[hybrid DFT (HSE06)] SiO₂/4H-SiC(112̄0), C atom (bonded to 4 Si at 1.87 to 1.88 Å; 0.8 Å into the 4H-SiC from the interface) in a stack (remark: one small model of the interface): ground-state intrinsic atomic orbital charge q_IAO of C = -1.15 e